First-principles data

r2SCAN meta-GGA run on Ga2Al2PAs3 in P3m1, +1% uniaxial strain along [0001] finished: average volume per atom = 22.4 A^3/atom
r2SCAN meta-GGA run on Co2Ru4NbAl in Pmm2 finished: mean density of states in a window of roughly ±0.2 eV centred on EF = 1.153 states/eV per atom
DFT (PBEsol) run on cubic TiBaO3, +4.5% shear, axes [001] and [110] finished: mean electronic dielectric constant ε∞ = 6.796, orientationally averaged refractive index in the long-wavelength limit = 2.607; vs experiment: unstrained TiBaO3 (P4mm): electronic permittivity 5.8 (square of refractive index); unstrained TiBaO3 (cubic, Pm-3m): refractive index 2.42 (mean index)
HSE12s run on LaP in Pm-3m finished: calculated electronic band gap = 0.00 eV
vdW-DF3-opt1 run on Ga2CuPdCa in I-4m2 finished: mean density of states in a window of roughly ±0.2 eV centred on EF = 0.452 states/eV per atom
DFT (PBEsol) run on Ti2ZrHfC2N2 in C2/m finished: mean density of states in a window of roughly ±0.4 eV centred on EF = 0.322 states/eV per atom
PBEsol+D3(BJ) run on C2H3P in Cmc21, pressure: 4.5 GPa finished: average volume per atom = 9.0 A^3/atom
PET-OMat-S (machine-learned potential) run on Ca3PbSe4 in Imma finished: speed of sound (shear waves, polycrystal) = 2.470 km/s, ΘD (elastic) = 270.2 K
BEEF-vdW run on SrBa3Ge2O8 in Amm2, +1.5% shear, axes [100] and [010] (remark: doubtful) finished: hole eff. mass (directional harmonic avg.) = 2.318 mₑ
HSE06 hybrid DFT run on Zn3Be2Se5 in R3m finished: calculated minimum direct energy gap = 3.055 eV
HSE06 hybrid DFT run on LaSb in F-43m (remark: doubtful: it includes the strain energy of another functional's geometry) finished: ΔE relative to Pm-3m = 237.2 meV per atom
HSE06 hybrid DFT run on In2Al3CuSe8 in P-4 finished: ρ = 4.645 g/cm3, mean nearest-neighbour (NN) spacing = 2.412 Å, unit cell dimension a = 5.644 Å, lattice parameter c = 11.29 Å, average distance from the Cu site to its 4 nearest neighbors = 2.456 Å
SCAN+rVV10 run on GaSe in Fm-3m finished: heat of formation = -0.34 eV/atom; vs experiment: GaSe (phase not stated): formation enthalpy -38 kcal/mol, or -0.824 eV/atom (298 K)
PET-OMat-S (machine-learned potential) run on TaAu2Cu in P4/mmm finished: average volume per atom = 16.3 A^3/atom
rVV10 run on C10H2F2O2S2 in C2/c (remark: without LO-TO splitting) finished: ω_max(Γ) = 3164 cm-1
MACE-MPA-0 (machine-learned potential) run on GaNiMo4S8 in F-43m finished: bulk modulus B0 = 131 GPa
HSE06 hybrid DFT run on andalusite (Al2SiO5), +5.4% shear, axes [100] and [001] finished: calculated minimum direct energy gap = 6.800 eV; vs experiment: unstrained Al2SiO5 (andalusite, Pnnm): band gap 9.2 eV (300 K, normal-incidence specular reflectance)
r2SCAN meta-GGA run on AgNaBeSiSe4 in C2 finished: average volume per atom = 22.9 A^3/atom
rSCAN run on α-Mg2C3, -1% (001) biaxial strain finished: average volume per atom = 12.3 A^3/atom
DFT (PBEsol) run on U2RhC2 in I4/mmm finished: unit cell dimension a = 3.419 Å, lattice parameter c = 12.32 Å, ρ = 13.90 g/cm3, mean nearest-neighbour (NN) spacing = 2.174 Å; vs experiment: a = 3.464 Å (filled MoSi2 type)
rVV10 run on C2ZnN2Se2 in P21/c finished: maximum phonon frequency at Γ (simulation cell) = 2089 cm-1
r2SCAN meta-GGA run on CuRb2Po2 in Ibam, +1% (001) biaxial strain finished: average volume per atom = 40.9 A^3/atom
HSE06 hybrid DFT run on Au4Ge in I4/m finished: heat of formation = 0.07 eV/atom
r²SCAN+D3(BJ) run on PdHCl6 in C2/m finished: mean density of states in a window of roughly ±0.2 eV centred on EF = 1.270 states/eV per atom